DFT results

- amorphous SiO$_{2}$ with 4.1×10¹⁴ OH/cm², reaction O-H* + HfCp(NMe2)3 → O-Hf(C5H5)(NMe2)2* + HNMe2 (HfCp(NMe2)3 = (cyclopentadienyl)tris(dimethylamido)hafnium) at a full inhibitor layer of methanesulfonic acid (bound by MeSO3H + OH* → CH3SO3* + H2O; 3.4 per nm²), 1.45 nm² cell: rev-vdW-DF2//r2SCAN+rVV10 (remark: not checked against measurements; from a constrained structure, not a true saddle; one patch of a glass that a learned potential made; the slab has a lower form) transition-state energy relative to the separated reactants 1.73 eV, barrier height measured from the adsorbed state 2.41 eV, shift of the transition-state energy by the inhibitor, inhibited less uninhibited surface, each at its best site 3.20 eV
- monoclinic Al$_{7}$BN$_{8}$ (Cm), point defect Mo$_{\mathrm{B}}$, an ordered alloy: r2SCAN with HSE06 band edges (remark: less sure for a partly filled d or f shell; an unsure finite-size correction; the host's gap may be too narrow) ε(+3/+2) − E$_{v}$ 1.03 eV, E$_{c}$ − ε(+3/+2) 4.05 eV